Simulation summary

a (001)-oriented Ba4 P1 Pt1 surface in C2/c, No. 15 (12.7 Å film) was studied in HSE06 (remark: doubtful: it includes the strain energy of another functional's geometry), where its E_surf equals 0.27 J m-2.